DFT results

Compound	Symmetry	System	Theory	Remark	Result
Σ3 (111)[1-10] symmetric tilt grain boundary in CsCl-type RhAl	-	-	r2SCAN meta-GGA	not checked against measurements	grain boundary energy 1.667 J/m²; excess volume per area 0.40 Å
NiSi	Pnma, No. 62	Al on the Ni site, Δμ<sub>i</sub> ≤ 0 and vacancy E<sub>f</sub> ≥ 0 as the only bounds on the rich limits, no limits from other compounds	r2SCAN meta-GGA	not checked against measurements	solution energy (Ni-rich, Al from bulk Al) 2.26 eV; solution energy (Si-rich, Al from bulk Al) 1.32 eV
amorphous InGaZnO4 of low density (4.75 g/cm³)	-	In atom (neighbours O at 2.05, 2.10, 2.13, 2.13 and 2.25 Å; nearest metal Ga at 2.86 Å; 2.65 Å from the defect) at interstitial H (charge +1; as a hydroxyl; nearest metals In at 2.5 Å, In at 2.6 Å, In at 2.7 Å, Zn at 2.9 Å and Ga at 3.2 Å)	r2SCAN meta-GGA	such values missed their lab check, which had only other elements; a learned potential made the glass	quadrupole coupling C_Q of ¹¹⁵In 312 MHz; field-gradient asymmetry η 0.39
vapor-phase ligand metathesis of GeCl<sub>4</sub> with SiH<sub>2</sub>I<sub>2</sub> giving GeCl<sub>3</sub>I and SiH<sub>2</sub>ClI	-	-	transition-state theory with Eckart tunneling on r²SCAN-D4//ωB97X-D3(BJ)	not checked against measurements	log10 of the rate constant in cm³ molecule⁻¹ s⁻¹ (100 °C, high-pressure limit) -34.5; log10 of the rate constant in cm³ molecule⁻¹ s⁻¹ (200 °C, high-pressure limit) -30.4; log10 of the rate constant in cm³ molecule⁻¹ s⁻¹ (300 °C, high-pressure limit) -27.6; log10 of the rate constant in cm³ molecule⁻¹ s⁻¹ (400 °C, high-pressure limit) -25.7
aqueous half-reaction [Cu(C2O4)(H2O)4] + e⁻ ⇌ [Cu(C2O4)(H2O)]⁻ + 3 H2O	-	ligand, in any protonation state: oxalate	LC-ωPBE-D3(BJ)/SMD//B3LYP-D4 with no outer waters and a literature proton hydration energy	the same calculation in ωB97M-V/SMD missed its lab check; the method's mean absolute error on like measurements is 0.44 V	standard reduction potential vs SHE 0.35 V
gas-phase reaction Ti(NMe2)4(OH2) → Ti(NMe2)4 + H2O	-	-	ωB97M(2)//PBE0-D3(BJ)	not checked against measurements; a ligand is only loosely held	bond dissociation enthalpy at 298 K 20.4 kJ/mol
gaseous BH(OtBu)	-	name: (tert-butoxo)hydridoboron	PBE0-D3(BJ)//ωB97X-D3(BJ)	not checked against measurements	vertical ionization energy 7.55 eV; adiabatic ionization energy 5.90 eV; adiabatic electron affinity -0.09 eV; anion vertical detachment energy 0.23 eV
Ga-doped 4H-SiC (P6₃mc, 1.56% of Si sites substituted, 7.6×10²⁰ cm⁻³)	-	neutral impurity under periodic boundary conditions, hexagonal-layer site surrounded by 4 C, site-symmetry group 3m, cell held at the undoped r2SCAN lattice, without spin-orbit coupling	LAK on r²SCAN geometries	the same calculation in HSE06 missed its lab check; another form is close in energy, and other methods may prefer it	calculated change in the band gap (undoped host with as many holes in jellium) 0.020 eV; optical effective mass (undoped host with as many holes in jellium) 1.09 m_e; unscreened plasma energy (undoped host with as many holes in jellium) 0.977 eV